{"formula": "hydroxylated wurtzite ZnO(0001), with 5.6 bridging OH per nm²", "case": "surface Zn atom (bonded to 3 O, and to N of the adsorbate; 1.4 Å below the adsorbate-free surface's top heavy atom; one of 2 alike) beside intact adsorbed N2H4, coverage 0.92 per nm²", "xc": "r2SCAN ΔSCF on r2SCAN+rVV10 geometries", "remark": "the slab has an unscreened polarization field; the slab's own field lowers the top's lines by roughly 0.2 eV against the substrate's; its calibration, in a metal, may not carry over; a bond of the surface opens", "Zn 2p3/2 binding energy (referenced to the vacuum level of the adsorbate-free surface, calibrated to one measured line) [eV]": 1024.47}
{"formula": "reaction of H2O2 with Zr(OH)3–OZr(OH)3 (model compound for ZrO2) in water that cleaves the Zr–O linkage but not the reagent's O–O bond", "case": "alternative path (not the lowest found) with the incoming ligand adding to the metal first, 3 extra explicit waters, 1 M etchant", "xc": "ωB97M-V/SMD//B3LYP-D4", "remark": "this method missed its lab check; the metal has fewer neighbors than in many solids, so may react far more easily than its film; the metal may hold too few waters; ωB97M-V's barriers on metals are below measured ones; forms with a further bridge, which can be much lower, were left out", "ΔG‡ at 25 °C (maximum rise in G from the reactants or any prior minimum) [kJ mol⁻¹]": 60.6}
{"formula": "3C-SiC", "case": "B replacing C complexed with B replacing Si, 3C polytype, charge -1, spin 1/2, about C3v symmetry, nucleus: Si with 4 C at 1.88 to 1.89 Å, 4.79 Å from the atom with the most spin, mean of 3 alike", "xc": "HSE06", "remark": "the isotropic part lacks core polarization", "²⁹Si principal hyperfine coupling constant (smallest in magnitude) [MHz]": -0.67, "²⁹Si A-tensor principal component of second-largest magnitude [MHz]": -0.78, "²⁹Si principal hyperfine coupling constant of largest magnitude [MHz]": -2.44}
{"formula": "amorphous In-Zn oxide (In:Zn = 2:1)", "case": "In atom (bonded to 6 O at 2.07 to 2.35 Å), defect-free, quenched sample 6", "xc": "HSE06 on r2SCAN geometries", "remark": "such values missed their lab check, which had only other elements; a learned potential made the glass", "QCC C_Q for In-115 [MHz]": -199}
{"formula": "amorphous indium gallium zinc oxide with an atomic ratio of In:Ga:Zn = 2:1:3", "case": "O atom (bonded to 1 In, 1 Ga and 1 Zn at 1.84 to 2.12 Å), quenched sample no. 7, free of defects", "xc": "r2SCAN", "remark": "such values missed their lab check; a learned potential made the glass", "¹⁷O NMR quadrupolar coupling parameter C_Q [MHz]": 4.85, "quadrupolar asymmetry parameter η_Q": 0.63}
{"formula": "perovskite BaTiO3 with 2 Er for Ti and 1 O vacancy in 8 formula units", "case": "lowest arrangement found, stress-free, space group P1, pseudocubic axes a ≤ b ≤ c", "xc": "PBEsol on r2SCAN+rVV10 geometries", "remark": "this method missed its lab check", "a-axis high-frequency permittivity ε_∞": 5.14, "b-axis optical permittivity": 5.15, "cc component of the high-frequency dielectric tensor ε_∞": 5.01}
{"formula": "bare θ-TaN(0001), ending in Ta", "case": "Si atom (in C4H12NSi; bonded to N and 2 C, and to 2 Ta of the surface) of reacted SiMe2(NMe2)2 (split into C4H12NSi (on Ta) and C2H6N (on Ta)), coverage 1.12 × 10¹⁴ cm⁻²", "xc": "r2SCAN ΔSCF on r2SCAN+rVV10 geometries", "remark": "its lab check passed, but had no case like this; the surface is metastable, as it has a lower form; other products may be lower", "Si 2p3/2 binding energy (referenced to the Fermi level, calibrated to one measured line) [eV]": 100.20}
{"formula": "monoclinic HfO2", "case": "Hg replacing Hf, charge -1, spin 1/2, about C1 symmetry, nucleus: O with 3 Hf at 2.13 to 2.20 Å and 1 Hg at 2.36 Å, 2.66 Å from the atom with the most spin", "xc": "r2SCAN on HSE06 geometries", "oxygen-17 quadrupole coupling constant (QCC) [MHz]": -2.05, "Voronoi spin population of the atom [electrons]": 0.089}
{"formula": "α-cristobalite SiO2(101) with 4.9 single silanols per nm²", "case": "band of the C-H stretch of CH bonded to two C and Ru (5 modes per cell) at the reacting site before the step O-Ru(C5H5)* + HCOOH → O-Ru(O2CH)* + CpH (earlier: RuCp2 binds at O-H and loses Cp as CpH), 1.6 nm² cell", "xc": "r2SCAN+rVV10", "remark": "not checked against measurements", "IR intensity per cell from the dynamic dipole normal to the surface [km/mol]": 2.8}
{"formula": "GaAs", "sg": "No. 216", "case": "ordered alloy with Mn on 1 of 8 Ga sites, Ga7MnAs8 (F-43m), uncharged cell, pure shear stress on (111) along [11-2], other stresses zero", "xc": "r2SCAN", "net magnetic moment of the 16-atom cell under a shear strain of 17.5% [μ_B]": 4.03, "net magnetic moment of the 16-atom cell under a shear strain of 21% [μ_B]": 4.06, "net magnetic moment of the 16-atom cell under a shear strain of 24.5% [μ_B]": 4.09, "net magnetic moment of the 16-atom cell under a shear strain of 28% [μ_B]": 4.1, "net magnetic moment of the 16-atom cell under a shear strain of 31.5% [μ_B]": 4.1, "net magnetic moment of the 16-atom cell under a shear strain of 33.3% [μ_B]": 4.09}
{"formula": "the reaction Ti(N(CH3)2)3(Cp)* → Ti(N(CH3)2)3* + (Cp)* on Si-terminated C54-TiSi2(111) precovered with 8.8 Cl per nm²", "case": "1.82 nm² cell", "xc": "optB88-vdW//rev-vdW-DF2", "remark": "the same calculation in rev-vdW-DF2 missed its lab check on clean surfaces' barriers; the surface itself rearranges; the layer rearranges into a lower form than its reference; an adsorbed state may be short-lived; counts from the reactant's rearranged layer; may include a further rebuilding of the surface; a lower path may have been missed", "reaction barrier measured from the adsorbed reactant [eV]": 1.62}
{"formula": "rutile TiO2, clean (110) surface", "case": "ordered monolayer of the sulfonic acid C18H38O3S (R-SO3H → RSO3* + H*, R = octadecyl, H* on a surface anion), packing density 2.61 molecules/nm², 1 per supercell", "xc": "rev-vdW-DF2", "remark": "this kind of calculation missed its lab check; sensitive to the slab's thickness; such changes were mostly too negative", "WF shift vs. uncoated substrate (flat-band vacuum-level step) [eV]": -1.06}